DFT results

WSi4C5 (R3m), substitutional Ga on the Si site (site 4 of 4), substitution level 1/16 by optPBE-vdW (remark: doubtful: the cells may differ in a second way, such as a distortion that only some of them made, so their differences needn't come from the stated change) → density of states N(E) averaged over approximately E_F ± 0.4 eV 0.215 states/eV per atom